Simulation summary

NaCrVO6 [No. 5] was studied in r2SCAN meta-GGA, where its volumetric mass density equals 2.63 g/cm3, its E_compound − E_competing phases equals 28 meV atom⁻¹ and its cohesive energy of the solid equals 5.05 eV per atom.
Within HSE06 hybrid DFT, Zr6CI12 [No. 148] is found to have a theoretical band gap Eg of 0.6 eV.
Within DFT (PBE), CuAuI4 [P2/c] is found to have a formation enthalpy of -0.1 eV per atom.
Ca3PdBr4 [No. 164] was studied in HSE06 hybrid DFT, where its theoretical smallest direct band-gap energy Eg,dir equals 1.16 eV.
Be2PN3 [No. 36] was studied in DFT (PBE), where its volumetric mass density equals 3.17 g/cm3, its E_compound − E_competing phases equals -155 meV atom⁻¹ and its cohesive energy of the solid equals 5.44 eV per atom.
Within r2SCAN+rVV10, NaNi3TlS2 [No. 166] is found to have a formation enthalpy of -0.4 eV per atom.
Within r2SCAN meta-GGA, BaRh2SnSb [No. 107] is found to have an average volume per atom of 25 Å3/atom.
Within r2SCAN meta-GGA, Rb2SnTe3 [No. 12] is found to have a formation enthalpy of -0.8 eV per atom.